PBEsol predicts that MgSn (space group Pm-3m) (on the lattice of InSn) has a density of states within about 0.2 eV of the Fermi level of 0.507 states/eV per atom, a Drude plasma energy (mean over directions) of 9.438 eV and a resistivity times mean free path, ρλ (mean over directions) of 7.525 10⁻¹⁶ Ω m².
HISS gives dihafnium nitride (Hf<sub>2</sub>N) (space group Pnnm) a density of states within about 0.2 eV of the Fermi level of 0.293 states/eV per atom.
OFR2 predicts that Ru1 Ti4 W1 (space group P4/mmm) has a density of states within about 0.2 eV of the Fermi level of 1.505 states/eV per atom.
HSE06 predicts that vanadium monosulfide (VS) (space group Pnma) ((001) biaxial strain, ε = +0.5%) has a density of states within about 0.2 eV of the Fermi level of 0.389 states/eV per atom, an energy relative to the unstrained cell of 0.558 meV/atom and a mean in-plane stress, positive in tension of 1.431 GPa.
HSE12s predicts that Sc4InGaC2 (space group P-6m2) has a density of states within about 0.2 eV of the Fermi level of 0.281 states/eV per atom.
AM05+SOC predicts that Au1 Mg2 Sc1 (space group F-43m) has a density of states within about 0.2 eV of the Fermi level of 0.499 states/eV per atom and a mean Fermi velocity of 3.444 10⁵ m/s.
LDA+SOC gives Sc2SbTe (space group P4/mmm) a density of states within about 0.2 eV of the Fermi level of 0.521 states/eV per atom and a mean Fermi velocity of 5.105 10⁵ m/s.
r2SCAN predicts that Au2 In1 Si3 (space group P-4m2) has a density of states within about 0.2 eV of the Fermi level of 0.329 states/eV per atom, a Drude plasma energy (mean over directions) of 5.317 eV, a Drude plasma energy (in the basal plane) of 5.188 eV, a Drude plasma energy (along c) of 5.566 eV, a resistivity times mean free path, ρλ (mean over directions) of 13.79 10⁻¹⁶ Ω m² and a resistivity times mean free path, ρλ (in the basal plane) of 13.96 10⁻¹⁶ Ω m².
r²SCAN+SOC gives WMo8 (space group I4/mmm) (+1.2% biaxial strain in the (100) plane) a density of states within about 0.2 eV of the Fermi level of 0.542 states/eV per atom.
rVV10 gives ordered Hf<sub>0.5</sub>Zr<sub>0.5</sub>SeTe (space group Cm) ((100) biaxial strain, ε = +1.5%) a density of states within about 0.2 eV of the Fermi level of 0.159 states/eV per atom, an energy relative to the unstrained cell of 3.507 meV/atom and a mean in-plane stress, positive in tension of 1.326 GPa.
PBEsol predicts that Co1 Ru1 Ta1 (space group P6<sub>3</sub>/mmc) has a density of states within about 0.2 eV of the Fermi level of 0.657 states/eV per atom, a shear modulus (Hill average) of 113.9 GPa, a Young's modulus (Hill average) of 301.3 GPa, an elastic constant C11 of 488.1 GPa, an elastic constant C12 of 206.4 GPa and an elastic constant C13 of 165.4 GPa.
r2SCAN predicts that Si2GeSn (space group P3m1) (-3% biaxial strain in the (10-10) plane) has a density of states within about 0.2 eV of the Fermi level of 0.109 states/eV per atom, an energy relative to the unstrained cell of 23.77 meV/atom and a mean in-plane stress, positive in tension of -5.338 GPa.
rMS-RPBEl gives Al2 B2 La1 (space group P-3m1) (cell parameters taken from LaAl<sub>2</sub>C<sub>2</sub>) a density of states within about 0.2 eV of the Fermi level of 0.401 states/eV per atom.
rVV10+U gives F1 O2 Pd1 (space group C222<sub>1</sub>) (cell parameters taken from NiO<sub>2</sub>F) a density of states within about 0.2 eV of the Fermi level of 0.391 states/eV per atom.
PBEsol predicts that Al2 Ba2 Pt1 (space group R-3m) has a density of states within about 0.2 eV of the Fermi level of 1.011 states/eV per atom, an elastic constant C11 of 86.87 GPa, an elastic constant C12 of 33.42 GPa, an elastic constant C13 of 3.68 GPa, an elastic constant C33 of 28.71 GPa and an elastic constant C44 of -7.49 GPa.
LDA predicts that C3 Nb1 V1 W1 (space group Amm2) has a density of states within about 0.2 eV of the Fermi level of 0.729 states/eV per atom.
MS2 gives NbWSeTe3 (space group P3m1) a density of states within about 0.2 eV of the Fermi level of 0.566 states/eV per atom.
r2SCAN gives Ba2SnSbO6 (space group Fm-3m) a density of states within about 0.2 eV of the Fermi level of 0.082 states/eV per atom.
HISS gives Fe2Si (space group P-3m1) (+1% biaxial strain in the (0001) plane) a density of states within about 0.2 eV of the Fermi level of 0.202 states/eV per atom, a spin polarisation near the Fermi level of -14.74 % and a largest spin moment on one atom of 3.157 μB.
HSE06 predicts that P2 Ru2 Sr1 (space group I4/mmm) has a density of states within about 0.2 eV of the Fermi level of 0.232 states/eV per atom.
r2SCAN gives Ge1 Nb1 Ni1 (space group P-62m) a density of states within about 0.2 eV of the Fermi level of 0.753 states/eV per atom and an energy relative to the P4/nmm structure of 29.00 meV/atom.
PBEsol predicts that Cd3 Se1 Sn2 Te4 (space group I4mm) (cell parameters taken from Pb<sub>3</sub>Sn<sub>2</sub>SeTe<sub>4</sub>) (remark: doubtful: a control may not isolate what it is meant to, or may not be quite as described) has a density of states within about 0.2 eV of the Fermi level of 0.293 states/eV per atom.
PBEsol gives Ti4GaC2S (space group P-6m2) a density of states within about 0.2 eV of the Fermi level of 0.287 states/eV per atom, a shear modulus (Hill average) of 130.8 GPa, a Young's modulus (Hill average) of 311.1 GPa, an elastic constant C11 of 342.7 GPa, an elastic constant C12 of 76.95 GPa and an elastic constant C13 of 87.20 GPa.
N12 gives As1 Ge1 Ni6 (space group P4/mmm) (cell parameters taken from Ni<sub>6</sub>SnAs) a density of states within about 0.2 eV of the Fermi level of 0.648 states/eV per atom.